{"formula": "Bi2SSe2", "sg": "Pnma", "xc": "r2SCAN+rVV10", "formation energy from the elements [eV atom⁻¹]": -0.44}
{"formula": "Ba4Nb2O9", "sg": "P6_3/m", "xc": "r2SCANh", "calculated lowest direct bandgap [eV]": 4.98, "calculated energy gap including spin-orbit interaction [eV]": 4.98, "mass per unit volume [g cm⁻³]": 5.52, "decomposition energy (negative if stable) [meV/atom]": -8}
{"formula": "N5Ta4", "sg": "I4/m", "xc": "the Boltzmann equation for a metal (r2SCAN, scaled by Ziman's formula, with PBEsol's spin-orbit correction)", "phonon-limited resistivity at 77 K from the Ziman formula (r2SCAN, including any spin-orbit correction) [uOhm cm]": 16.42}
{"formula": "Sr3SiO5 (strontium oxyorthosilicate)", "sg": "P4/ncc", "xc": "DFT (r2SCAN)", "net spin moment [Bohr magnetons per atom]": 0.00}
{"formula": "BiInO4", "sg": "P2/c", "case": "carriers: electrons", "xc": "HSE06 with spin-orbit coupling where it matters, over all directions", "effective mass of electrons [m₀]": 0.17}
{"formula": "Au3Ba3Pd2", "sg": "P-62m", "xc": "DFT (r2SCAN)", "net spin moment [Bohr magnetons per atom]": 0.00}
{"formula": "tetragonal CaTiO3", "sg": "I4/mcm", "xc": "DFT (r2SCAN)", "mass per unit volume [g cm⁻³]": 4.04, "decomposition energy (negative if stable) [meV/atom]": 19, "atomisation energy per atom [eV atom⁻¹]": 6.48, "lab value": "CaTiO3 (perovskite, Pnma): density = 4.03 g/cm³ (293 K)"}
{"formula": "CaNa2O12P4", "sg": "P4/nbm", "case": "gap: HSE06, wavelength: 589, thickness: 500", "xc": "r2SCAN with independent particles and HSE06's gap, where absorption reaches 1 per μm", "remark": "0.49 eV above the gap", "photon energy at which the absorption coefficient reaches 1 μm⁻¹ [eV]": 8.01}
{"formula": "GeO (germanous oxide)", "sg": "P2_12_12_1", "xc": "DFT (r2SCAN)", "e-ph coupling parameter for 0.05 doped holes per atom using the r²SCAN functional": 0.598, "r2SCAN ωln for hole doping of 0.05 per atom [meV]": 10.7, "superconducting critical temperature Tc at a hole doping of 0.05 per atom (anisotropic theory, r2SCAN) [K]": 2.1, "r2SCAN Tc for p-type doping of 0.05 holes per atom [K]": 2.1}
{"formula": "CaN3Ta2", "sg": "P6_3/mcm", "xc": "G₀W₀@HSE06 with spin-orbit coupling", "E_inv (G0W0, negative for inverted bands) [eV]": -0.59, "energy margin of the topological classification (G0W0) [eV]": 0.42}
{"formula": "La5PPb3", "sg": "P6_3/mcm", "xc": "DFT (r2SCAN)", "formation energy from the elements [eV atom⁻¹]": -1.07}
{"formula": "La2PSe", "sg": "R-3m", "xc": "DFT (r2SCAN)", "K0 [GPa]": 74}
{"formula": "B4ThW", "sg": "Cmmm", "case": "(131)-oriented surface", "xc": "DFT (r2SCAN)", "vacuum work function [eV]": 3.73}
{"formula": "AgCu2S4Sb", "sg": "I-4", "case": "(101)-oriented surface", "xc": "r2SCAN+rVV10", "surface energy per unit area [J m⁻²]": 0.50}
{"formula": "O7Pt2Sc2", "sg": "Fd-3m", "xc": "DFT (r2SCAN)", "κL along a at 300 K (BTE, r2SCAN) [W/m-K]": 16.65, "κ_lat,b (300 K, BTE, r2SCAN) [W/m-K]": 16.65, "lattice thermal conductivity along [001] at 300 K obtained by solving the BTE with r2SCAN force constants [W/m-K]": 16.65, "cutoff MFP giving half of the total lattice thermal conductivity at 300 K by the BTE with the r2SCAN meta-GGA [nm]": 186.6, "r2SCAN-BTE orientationally averaged lattice thermal conductivity at 300 K in the isotopically pure limit [W/m-K]": 16.68, "fractional four-phonon contribution to the inverse lifetime of heat-carrying phonons at 300 K from Boltzmann transport theory at the r2SCAN level [%]": 5.0}
{"formula": "ScHf2N3", "sg": "P-3m1", "xc": "DFT (r2SCAN)", "formation energy from the elements [eV atom⁻¹]": -2.06}